Computed values

DFT (LDA) run on orthorhombic TaWMo2Si8 (Pmmm) (remark: doubtful: it includes the strain energy of another functional's geometry) finished: energy of formation = -0.52 eV per atom